V9InSn2 in P4/mmm, (101) surface | r²SCAN | E_surf 1.96 J/m^2
zinc-blende MnAs | r²SCAN | highest magnetic moment on any atom 3.93 Bohr magnetons | μ0M 1.00 T | modulus of the electron spin polarization P(EF) 100 % | min(E_non-FM) − EFM 65 meV per magnetic atom [experiment: MnAs (NiAs type, P63/mmc): ordered moment 3.4 μB (for Mn); MnAs (P63/mmc): saturation magnetisation 1.09 T (0 K)]